First-principles data

CsBe4As3 [R-3m] by r2SCAN+rVV10 => formation energy -0.29 eV per atom
tetragonal NaCuTe [I4_1md] by DFT-r2SCAN => formation energy -0.55 eV per atom
tetragonal Mg24HgZn7O32 [P4/mmm] by DFT-r2SCAN => formation energy -2.55 eV per atom
AgCuAl2S4 [I-4] by DFT-HSE06 => formation energy -0.94 eV per atom
trigonal BaCa7Mn15BeP16 [P3m1] by DFT-r2SCAN => formation energy -0.96 eV per atom
tetragonal Rb4NaIn2TaSe8 [P4_2/nmc] by r2SCAN+rVV10 => formation energy -1.19 eV per atom
orthorhombic Pd2ZnPb2 [Cmce] by r2SCAN+rVV10 => formation energy -0.27 eV per atom
hexagonal Sr2N [P6_3mc] by r2SCAN+rVV10 => formation energy -0.72 eV per atom